LAK on r2SCAN geometries gives an O atom (bonded to 3 Ga; 3.65 Å from the defect) at an O vacancy (charge +2; the missing O was bonded to 2 Ga and 1 Zn; nearest metals Ga at 2.0 Å, Ga at 2.4 Å, Zn at 2.7 Å, Ga at 3.5 Å and Ga at 3.7 Å) in amorphous Ga-Zn oxide (Ga:Zn = 1:1) (remark: such values missed their lab check; a learned potential made the glass) a nuclear quadrupole coupling constant C_Q of ¹⁷O of -2.32 MHz.